the arsenic vacancy near the interface between HfO2 and In-terminated InAs(001) (5.0 Å from interface 1 toward the InAs bulk, top cation-terminated (001) InAs/HfO2 boundary, bonds to 4 In) was studied in HISS (remark: one site in one model; a metastable level in HSE06; the same calculation in HSE06 missed its lab check), where its transition level above valence band of InAs (+3/+2) equals 0.42 eV.
Within r2SCAN, an As vacancy near the interface of Al2O3 on In-terminated InAs(001) (2.0 Å into the InAs from interface 1, the upper cation-terminated (001) face of InAs against Al2O3, at a site bonded to 4 In) (remark: one site in one model; one charge is only metastable; includes a wider rearrangement of the stack; not converged with the cell's size; the same calculation in HSE06 missed its lab check) is found to have a transition level above valence band of InAs (-2/-3) of 0.90 eV.